DFT results

Formula	Symmetry	Case	Method	Remark	ΔE<sub>f</sub> [eV]
In2Ga2SSe3	P3m1	neutral Ga vacancy (site 2 of 4), 48-atom cell, from the pure elements	r²SCAN+D3(BJ)	-	2.5
Ba<sub>2</sub>Pd<sub>3</sub>Ga<sub>4</sub>Sn	No. 21	H<sub>i</sub><sup>0</sup>, 30-atom cell, from the pure elements	r²SCAN+SOC	doubtful: it includes the strain energy of another functional's geometry	-0.1
Ta<sub>5</sub>C<sub>2</sub>N<sub>3</sub>	No. 8	V<sub>C</sub><sup>0</sup> (site 1 of 2), 30-atom cell, from the pure elements	vdW-DF3-opt1	doubtful: it includes the strain energy of another functional's geometry	2.1
Co<sub>9</sub>B<sub>2</sub>Ge<sub>4</sub>	No. 121	V<sub>B</sub><sup>0</sup>, 30-atom cell, from the pure elements	PET-OMat-S (machine-learned potential)	-	1.7
sodium iodate	No. 62	V<sub>Na</sub><sup>0</sup>, 40-atom cell, from the pure elements	DFT-LDA	doubtful: it includes the strain energy of another functional's geometry	5.1
Ag2MnGeTe4	I-42m	neutral Mn interstitial, 32-atom cell, from the pure elements	DFT (PBEsol)	-	1.0
Sc<sub>4</sub>BiSe<sub>3</sub>	No. 47	H<sub>i</sub><sup>0</sup>, 32-atom cell, from the pure elements	HSE06 hybrid DFT	doubtful: it includes the strain energy of another functional's geometry	0.1
Mg<sub>2</sub>SiTe<sub>4</sub>	No. 121	V<sub>Mg</sub><sup>0</sup>, 56-atom cell, from the pure elements	HSE06 hybrid DFT	doubtful: it includes the strain energy of another functional's geometry	4.3